Formula  System  experimental value  Theory  Result
cubic Laves phase LaPt2  -  -  vdW-DF-cx  E_f -1.09 eV atom⁻¹
c-boron arsenide  r²SCAN-relaxed geometry  band gap 1.82 eV (zincblende)  G₀W₀@HSE06  computed bandgap 2.20 eV